N12 predicts that ordered Hf0.25Zr0.25Ti1.5Pd2InSb (space group C2) (remark: doubtful: it includes the strain energy of another functional's geometry) has an energy relative to the composition-weighted average of ZrTi3Pd4In2Sb2 and HfTi3Pd4In2Sb2 in their C2 forms of 0.016 meV/atom.